PET-MAD-S 1.6 (machine-learned potential) run on FrLiHgS2 in No. 119 finished: elastic stiffness c44 = 15.47 GPa, Poisson's ratio (Voigt–Reuss–Hill average) = 0.238
PET-OMAD-S (machine-learned potential) run on Ta3Nb2Au in No. 123 finished: elastic stiffness c44 = 50.31 GPa, Poisson's ratio (Voigt–Reuss–Hill average) = 0.391, aggregate compressional wave velocity VP = 3.999 km/s, S-wave velocity of the polycrystalline material = 1.693 km/s, Debye temperature from elastic constants = 219.5 K
PET-OMat-S (machine-learned potential) run on Zr2VCu3 in No. 166 finished: elastic stiffness c44 = 23.07 GPa, ω_max(Γ) of the simulation cell = 282.0 1/cm, Poisson's ratio (Voigt–Reuss–Hill average) = 0.387, aggregate compressional wave velocity VP = 4.604 km/s, S-wave velocity of the polycrystalline material = 1.976 km/s, Debye temperature from elastic constants = 266.0 K
EAM (force field) run on TiTa8 in No. 139 finished: elastic stiffness c44 = 82.88 GPa, Poisson's ratio (Voigt–Reuss–Hill average) = 0.340, aggregate compressional wave velocity VP = 4.156 km/s, S-wave velocity of the polycrystalline material = 2.049 km/s, Debye temperature from elastic constants = 261.4 K